Simulation summary

KHgPaCl6 [P-31c]
functional: r²SCAN+rVV10
field gradient Vzz (K): 0.78 ×10²¹ V/m²
field gradient's asymmetry (K): 0.00
quadrupole coupling size (K): 1.14 MHz
highest NQR line (K): 0.572 MHz
field gradient Vzz (Pa): 3.76 ×10²¹ V/m²
field gradient's asymmetry (Pa): 0.00

Ni2Rh6Pt [C2/m]
functional: r2SCAN
magnetisation: 0.41 T
spin polarisation at Fermi level: -1 %